DFT results

Formula, Symmetry, Functional, Electron-phonon coupling constant
orthorhombic Ti₄SiN₂, Cmcm, linear response in r2SCAN, 0.40
orthorhombic Y₃As₂Se, Immm, linear response in PBEsol, 0.22
tetragonal Ta₄N₅ (tantalum nitride), I4/m, linear response in PBEsol, 0.69
monoclinic Hf₅O₂N₅, C2/m, linear response in r2SCAN, 0.38
hexagonal ordered Sc₁.₅In₀.₅N, P6₃/mmc, linear response in r2SCAN, 0.28
orthorhombic Sc₃PS₂, Immm, linear response in r2SCAN, 0.36
orthorhombic ScGe₂ (scandium digermanide), Cmcm, linear response in r2SCAN, 0.50
orthorhombic intermetallic Tm₆RuZn₅, Cmmm, linear response in r2SCAN, 0.40
YCBr, C2/m, linear response in r2SCAN, 0.72
La5CoGa2, Pbam, linear response in r2SCAN, 1.04
hexagonal intermetallic PrPdSn, P-62m, linear response in r2SCAN, 0.19
DySe, Fm-3m, linear response in r2SCAN, 0.94
orthorhombic Mo₅B₆ (molybdenum boride), Cmmm, linear response in r2SCAN, 0.73
orthorhombic BaAg₄Ge₂ (barium silver germanide), Cmmm, linear response in r2SCAN, 0.58
orthorhombic Y₄BSe₃, Cmmm, linear response in r2SCAN, 0.25
Nb4SiC3, P63/mmc, linear response in r2SCAN, 0.83